compound, space group, method, remark, energy of mixing from Na3P and K3P in the P63/mmc structure [meV/atom]
K2NaP, P63mc, LDA, doubtful: it includes the strain energy of another functional's geometry, 43.41